First-principles data

TiCo3 [Fm-3m, no. 225] by TPSS -> density of states within about 0.2 eV of the Fermi energy 1.469 states/eV per atom, mean magnitude of the group velocity on the Fermi surface 1.980 10⁵ m/s, DOS spin polarization near EF -52.15 %, largest atomic spin magnetic moment 1.824 Bohr magnetons
YNiAlGa [Cmc21, no. 36] by MS-B86bl -> density of states within about 0.2 eV of the Fermi energy 0.401 states/eV per atom
W2VS5Te [P3m1, no. 156] by LDA -> density of states within about 0.2 eV of the Fermi energy 0.337 states/eV per atom, DOS spin polarization near EF -20.39 %, largest atomic spin magnetic moment 0.364 Bohr magnetons
Sc2AsTe [P63/mmc, no. 194] by r2SCAN -> density of states within about 0.2 eV of the Fermi energy 0.535 states/eV per atom, modulus of rigidity (Hill average) 54.15 GPa, isotropic Young's modulus in the Voigt–Reuss–Hill (VRH) scheme 132.6 GPa, second-order elastic constant C11 140.6 GPa, second-order elastic constant C12 43.99 GPa, second-order elastic constant C13 52.50 GPa
NiAgAl5 [R3m, no. 160] by PBEsol -> density of states within about 0.2 eV of the Fermi energy 0.409 states/eV per atom
W [Im-3m] by LDA -> density of states within about 0.2 eV of the Fermi energy 0.468 states/eV per atom, mean magnitude of the group velocity on the Fermi surface 8.335 10⁵ m/s
Pt2CuAl4 [C2/m, no. 12] by MS-B86bl -> density of states within about 0.2 eV of the Fermi energy 0.295 states/eV per atom
MgTaCo4Ga2 [P4/mmm, no. 123], +2.25% uniaxial strain along [110] by optB88-vdW -> density of states within about 0.2 eV of the Fermi energy 0.656 states/eV per atom, DOS spin polarization near EF 27.68 %, largest atomic spin magnetic moment 0.257 Bohr magnetons
TaW2N3 [R32], on the lattice of TaV2N3 by HSE06 -> density of states within about 0.2 eV of the Fermi energy 0.325 states/eV per atom, modulus of rigidity (Hill average) 295.7 GPa, isotropic Young's modulus in the Voigt–Reuss–Hill (VRH) scheme 767.8 GPa, second-order elastic constant C11 977.5 GPa, second-order elastic constant C12 364.9 GPa, second-order elastic constant C13 473.9 GPa
La2Ni3 [Cmce, no. 64], +1% uniaxial strain along [001] by MS2 -> density of states within about 0.2 eV of the Fermi energy 0.804 states/eV per atom
Nb [Im-3m] by r²SCAN+rVV10 -> density of states within about 0.2 eV of the Fermi energy 1.462 states/eV per atom, mean magnitude of the group velocity on the Fermi surface 5.833 10⁵ m/s
Pt5SnP [P4/mmm] by PBEsol -> density of states within about 0.2 eV of the Fermi energy 0.359 states/eV per atom, modulus of rigidity (Hill average) 43.95 GPa, isotropic Young's modulus in the Voigt–Reuss–Hill (VRH) scheme 123.9 GPa, second-order elastic constant C11 296.9 GPa, second-order elastic constant C12 246.9 GPa, second-order elastic constant C13 163.1 GPa
Y3Sb2Se [Immm] by PBEsol -> density of states within about 0.2 eV of the Fermi energy 0.298 states/eV per atom, modulus of rigidity (Hill average) 41.94 GPa, isotropic Young's modulus in the Voigt–Reuss–Hill (VRH) scheme 105.1 GPa, Poisson's ratio (Hill) 0.253, longitudinal sound velocity vl (polycrystalline) 4.566 km/s, vt (polycrystal) 2.626 km/s
gamma′-AlCo3, +3% biaxial strain in the (001) plane, other dimensions held by HLE17 -> density of states within about 0.2 eV of the Fermi energy 0.547 states/eV per atom, mean magnitude of the group velocity on the Fermi surface 3.282 10⁵ m/s, DOS spin polarization near EF -33.34 %, largest atomic spin magnetic moment 1.534 Bohr magnetons
MnFePt2Ni4 [Pmm2, no. 25] by PBEsol -> density of states within about 0.2 eV of the Fermi energy 0.857 states/eV per atom, DOS spin polarization near EF -17.96 %, largest atomic spin magnetic moment 3.355 Bohr magnetons
MnFe3Co3 [Fmm2, no. 42], +1.2% uniaxial strain along [010] by r2SCAN -> density of states within about 0.2 eV of the Fermi energy 0.543 states/eV per atom, DOS spin polarization near EF -43.82 %, largest atomic spin magnetic moment 3.360 Bohr magnetons, ΔE vs. the undeformed cell 1.433 meV/atom, uniaxial normal stress (compression negative) 3.077 GPa
Ta6AlGaP [P-6, no. 174] by rev-vdW-DF2 -> density of states within about 0.2 eV of the Fermi energy 0.535 states/eV per atom
Ni3CuSn3 [Cm, no. 8] by LDA -> density of states within about 0.2 eV of the Fermi energy 0.519 states/eV per atom
InGeSb [R3m, no. 160] by HSE06 -> density of states within about 0.2 eV of the Fermi energy 0.363 states/eV per atom
BaSrRh2O6 [P3m1, no. 156] by PBEsol -> density of states within about 0.2 eV of the Fermi energy 0.570 states/eV per atom
Sc2FeTl4Sn2 [I4/mmm, no. 139], on the lattice of Sc2FeAl4Sn2 by HSE06 -> density of states within about 0.2 eV of the Fermi energy 0.287 states/eV per atom
Mn2CoPb [F-43m, no. 216] by PBEsol -> density of states within about 0.2 eV of the Fermi energy 1.326 states/eV per atom, mean magnitude of the group velocity on the Fermi surface 2.109 10⁵ m/s, DOS spin polarization near EF -52.90 %, second-order elastic constant C11 89.76 GPa, second-order elastic constant C12 101.2 GPa, second-order elastic constant C44 51.53 GPa
ZrNb2Pt [Ama2], at 1.5 GPa by PBEsol -> density of states within about 0.2 eV of the Fermi energy 0.673 states/eV per atom
Ti6O [P-31m, no. 162] by LDA -> density of states within about 0.2 eV of the Fermi energy 0.794 states/eV per atom